Simulation summary

crystal & symmetry & system & functional & remark & result & expt. \\
\hline
tetragonal dysprosium vanadate & I4$_1$/amd, No. 141 & - & PBE0 & - & highest spin magnetic moment among all atomic sites 4.940 Bohr magnetons & ordered moment 9 μB (for Dy, 1.85 K) \\
monoclinic sodium plutonium chloride (Na$_2$PuCl$_6$) & C2/m, No. 12 & - & HSE06 hybrid DFT & - & highest spin magnetic moment among all atomic sites 4.245 Bohr magnetons & - \\
cubic aluminum niobate & F$\bar{4}$3m, No. 216 & P atom occupying an O lattice site, 1-in-16 replacement & LAK & doubtful: differences from other cells or methods may come from unequal k-meshes, smearings or other settings & highest spin magnetic moment among all atomic sites 0.359 Bohr magnetons & - \\
hexagonal HNiOCl & P6$_3$mc, No. 186 & - & r2SCAN meta-GGA & - & highest spin magnetic moment among all atomic sites 1.657 Bohr magnetons & - \\
In15Ga9Te12AsSe11 & P31m & - & B3LYP & doubtful & highest spin magnetic moment among all atomic sites 0.129 Bohr magnetons & - \\
Na$_2$NiFeF$_7$ weberite & - & - & r2SCAN meta-GGA & not the ground state & highest spin magnetic moment among all atomic sites 4.173 Bohr magnetons & ordered moment 5 μB (weberite, for Fe) \\
monoclinic magnesium vanadium oxide (Mg$_5$VO$_6$) & C2/m, No. 12 & (010) surface plane, 4.5-Å-thick slab & LDA+U+SOC & - & highest spin magnetic moment among all atomic sites 1.821 Bohr magnetons; maximum absolute m$_{orb}$ over all atomic sites 0.024 Bohr magnetons & - \\
trigonal Ir$_2$CoAl intermetallic & P3m1, No. 156 & - & HSE06 hybrid DFT & doubtful: the cells may be in different spin or electronic states, so their differences needn't come from the stated change & highest spin magnetic moment among all atomic sites 1.689 Bohr magnetons & - \\
tetragonal barium gadolinium palladium oxide (BaGd$_2$PdO$_5$) & P4/mbm, No. 127 & (101) surface plane, 4.4-Å-thick slab & r2SCAN meta-GGA & - & highest spin magnetic moment among all atomic sites 6.907 Bohr magnetons & - \\
monoclinic MoTlOCl$_4$ & C2, No. 5 & sheet, 2-layer stack & rVV10 & - & highest spin magnetic moment among all atomic sites 0.460 Bohr magnetons & - \\
FeZrBr6 & C2/m & - & rMS-RPBEl & - & highest spin magnetic moment among all atomic sites 3.548 Bohr magnetons & - \\
monoclinic barium silver iridium fluoride (BaAg$_2$IrF$_8$) & P2/m, No. 10 & - & HSEsol & - & highest spin magnetic moment among all atomic sites 0.619 Bohr magnetons & - \\